First-principles data

At the ωB97M-V//ωB97X-D3(BJ) level, the gas-phase dissociative ionization e⁻ + Ti(NH2)(NMe2) → Ti(NH2)⁺ + NMe2 + 2 e⁻ (remark: not checked against measurements; unsure, as CCSD(T) disagrees; a structure keeps a stray imaginary mode) shows a minimum energy thermochemically required for the reaction at 0 K of 9.62 eV.

At the ωB97M-V//ωB97X-D3(BJ) level, the process e⁻ + CH2SH → CH2⁻ + SH (DEA, gas phase) (parent molecule: sulfanylmethyl radical) (remark: not checked against measurements) shows a minimum energy thermochemically required for the reaction at 0 K of 3.21 eV.

According to B2GP-PLYP-D3(BJ)//ωB97X-D3(BJ), the gas-phase dissociative electron attachment e⁻ + SnH3(NHtBu) → SnH2(NHtBu)⁻ + H (remark: not checked against measurements) has a minimum energy thermochemically required for the reaction at 0 K of 1.15 eV.

At the PBE0-D3(BJ)//ωB97X-D3(BJ) level, the gas-phase dissociative ionization e⁻ + SiMe3(OAc) → SiMe2(OAc) + CH3⁺ + 2 e⁻ (remark: not checked against measurements) shows a minimum energy thermochemically required for the reaction at 0 K of 13.80 eV.

According to PBE0-D3(BJ)//ωB97X-D3(BJ), the gas-phase ion-pair formation e⁻ + ScH(NHMe)2 → ScH(NHMe)⁻ + NHMe⁺ (rearranged) + e⁻ (remark: not checked against measurements) has a minimum energy thermochemically required for the reaction at 0 K of 9.43 eV.

According to CCSD(T)//ωB97X-D3(BJ), the gas-phase ion-pair formation e⁻ + RuMeF2 → RuMeF⁺ + F⁻ + e⁻ (remark: not checked against measurements) has a minimum energy thermochemically required for the reaction at 0 K of 9.88 eV.

At the r²SCAN-D4//ωB97X-D3(BJ) level, the gas-phase dissociative ionization e⁻ + Si(OH)2(OMe) → Si(OH)(OMe) + OH⁺ + 2 e⁻ (remark: not checked against measurements) shows a minimum energy thermochemically required for the reaction at 0 K of 16.57 eV.

At the CCSD(T)//ωB97X-D3(BJ) level, the gas-phase dissociative ionization e⁻ + Sn(O)Me → SnMe⁺ + O + 2 e⁻ (remark: not checked against measurements) shows a minimum energy thermochemically required for the reaction at 0 K of 10.43 eV.

According to CCSD(T)//ωB97X-D3(BJ), ion-pair production in the gas phase (e + SiCl4 → SiCl3⁺ + Cl⁻ + e) (remark: not checked against measurements) has a minimum energy thermochemically required for the reaction at 0 K of 8.99 eV.

According to CCSD(T)//ωB97X-D3(BJ), the process InCl(OH)(g) + e⁻ → In(OH)(g) + Cl⁺(g) + 2e⁻ (remark: not checked against measurements) has a minimum energy thermochemically required for the reaction at 0 K of 14.80 eV.

At the r²SCAN-D4//ωB97X-D3(BJ) level, the appearance of Al⁺ from gas-phase AlH under electron impact (co-products: H + 2 e⁻) (remark: not checked against measurements) shows a minimum energy thermochemically required for the reaction at 0 K of 9.06 eV.

According to r²SCAN-D4//ωB97X-D3(BJ), the process e⁻ + GaF2(OH) → GaF2⁻ + OH (DEA, gas phase) (remark: not checked against measurements) has a minimum energy thermochemically required for the reaction at 0 K of 1.30 eV.

According to B2GP-PLYP-D3(BJ)//ωB97X-D3(BJ), the gas-phase dissociative electron attachment e⁻ + InMe2I → InMeI + CH3⁻ (remark: not checked against measurements) has a minimum energy thermochemically required for the reaction at 0 K of 2.59 eV.

According to B2GP-PLYP-D3(BJ)//ωB97X-D3(BJ), the gas-phase ion-pair formation e⁻ + BH2(iPr) → BH(iPr)⁺ (rearranged) + H⁻ + e⁻ (remark: not checked against measurements) has a minimum energy thermochemically required for the reaction at 0 K of 10.47 eV.

At the r²SCAN-D4//ωB97X-D3(BJ) level, the gas-phase ion-pair formation e⁻ + GeMe(OH) → GeMe⁺ + OH⁻ + e⁻ (remark: not checked against measurements) shows a minimum energy thermochemically required for the reaction at 0 K of 9.84 eV.

At the r²SCAN-D4//ωB97X-D3(BJ) level, the gas-phase dissociative ionization e⁻ + RhCp(C2H4) → RhCp⁺ + C2H4 + 2 e⁻ (remark: not checked against measurements) shows a minimum energy thermochemically required for the reaction at 0 K of 8.55 eV.

At the B2GP-PLYP-D3(BJ)//ωB97X-D3(BJ) level, the gas-phase DEA reaction NbF5(NH3) + e⁻ → NbF4(NH3) + F⁻ (remark: not checked against measurements) shows a minimum energy thermochemically required for the reaction at 0 K of 2.11 eV.

According to B2GP-PLYP-D3(BJ)//ωB97X-D3(BJ), dissociative electron ionisation of an isolated SnH3F molecule into SnH3⁺, atomic fluorine and 2 outgoing electrons (remark: not checked against measurements) has a minimum energy thermochemically required for the reaction at 0 K of 12.56 eV.

At the PBE0-D3(BJ)//ωB97X-D3(BJ) level, the gas-phase dissociative electron attachment e⁻ + GaH3(PMe3) → GaH2(PMe3)⁻ + H (remark: not checked against measurements) shows a minimum energy thermochemically required for the reaction at 0 K of 2.71 eV.

At the r²SCAN-D4//ωB97X-D3(BJ) level, the gas-phase ion-pair formation e⁻ + MoCp2Cl2 → MoCp2Cl⁺ + Cl⁻ + e⁻ (remark: not checked against measurements; a ground state's spin is unsure) shows a minimum energy thermochemically required for the reaction at 0 K of 5.60 eV.

According to ωB97M-V//ωB97X-D3(BJ), the gas-phase dissociative electron attachment e⁻ + HfMeF2 → HfMeF⁻ + F (remark: not checked against measurements) has a minimum energy thermochemically required for the reaction at 0 K of 6.23 eV.

According to ωB97M-V//ωB97X-D3(BJ), the gas-phase ion-pair formation e⁻ + TiCpMe → TiCp⁺ + CH3⁻ + e⁻ (remark: not checked against measurements) has a minimum energy thermochemically required for the reaction at 0 K of 8.41 eV.

According to B2GP-PLYP-D3(BJ)//ωB97X-D3(BJ), the process SnCl3I(g) + e⁻ → SnCl3(g) + I⁺(g) + 2e⁻ (remark: not checked against measurements) has a minimum energy thermochemically required for the reaction at 0 K of 12.72 eV.

According to PBE0-D3(BJ)//ωB97X-D3(BJ), the gas-phase DEA reaction BiCl3 + e⁻ → BiCl2 + Cl⁻ (remark: not checked against measurements) has a minimum energy thermochemically required for the reaction at 0 K of -0.43 eV.

At the ωB97M-V//ωB97X-D3(BJ) level, the reaction BaF2(g) + e⁻ → BaF⁻(g) + F(g) (remark: not checked against measurements) shows a minimum energy thermochemically required for the reaction at 0 K of 5.32 eV.

According to ωB97M-V//ωB97X-D3(BJ), the gas-phase dissociative ionization e⁻ + GeCl2(thf) → GeCl2⁺ + THF + 2 e⁻ (thf: tetrahydrofuran) (remark: not checked against measurements) has a minimum energy thermochemically required for the reaction at 0 K of 10.95 eV.

At the ωB97M-V//ωB97X-D3(BJ) level, the dissociative (e,2e) ionization of gas-phase W(CO)4(NH3) to CO⁺ and neutral W(CO)3(NH3) (remark: not checked against measurements) shows a minimum energy thermochemically required for the reaction at 0 K of 15.94 eV.

At the r²SCAN-D4//ωB97X-D3(BJ) level, the gas-phase dissociative ionization e⁻ + MeC≡CMe → CH3CCCH2 + H⁺ + 2 e⁻ (parent molecule: 2-butyne) shows a minimum energy thermochemically required for the reaction at 0 K of 17.11 eV.

According to B2GP-PLYP-D3(BJ)//ωB97X-D3(BJ), the gas-phase dissociative electron attachment e⁻ + InHEt → InH⁻ + C2H5 (remark: not checked against measurements) has a minimum energy thermochemically required for the reaction at 0 K of 0.63 eV.

According to CCSD(T)//ωB97X-D3(BJ), the reaction SiBrI2(g) + e⁻ → SiI2⁻(g) + Br(g) (remark: not checked against measurements) has a minimum energy thermochemically required for the reaction at 0 K of 0.41 eV.

According to r²SCAN-D4//ωB97X-D3(BJ), dissociative ionization of gaseous Ru(PF3)4 to Ru(PF3)3⁺ + PF3 + 2e⁻ by electron impact (remark: not checked against measurements) has a minimum energy thermochemically required for the reaction at 0 K of 9.31 eV.

At the CCSD(T)//ωB97X-D3(BJ) level, the gas-phase dissociative ionization e⁻ + VI4 → VI3⁺ + I + 2 e⁻ (remark: not checked against measurements; some of this molecule's thresholds have a large triples correction; includes a large, rough spin-orbit shift) shows a minimum energy thermochemically required for the reaction at 0 K of 10.10 eV.